DFT results

Q: What does HSE06 give for the point defect F_i in diamond (C) (in the q = -1 charge state) (remark: from a small supercell, whose images affect the defect strongly; rough, as an atom is too loosely held to be harmonic)?
A: The stretching force constant between F and C (the nearest C) is 40.1 eV/Å², the stretching force constant between F and C (the 2nd nearest C) is 11.4 eV/Å², the stretching force constant between F and C (the 3rd nearest C) is 13.1 eV/Å² and the stretching force constant between F and C (the 4th to 5th nearest C) is 14.0 eV/Å².

Task: estimate the HSE06 result for the point defect F_i in 4H-SiC (4H polytype, charge state +1) (remark: rough, as an atom is too loosely held to be harmonic).
Answer: stretching force constant between F and C (the nearest C) 14.1 eV/Å², stretching force constant between F and Si (the nearest Si) 10.9 eV/Å², stretching force constant between F and C (the 2nd nearest C) 6.7 eV/Å² and stretching force constant between F and Si (the 2nd to 3rd nearest Si) 3.1 eV/Å²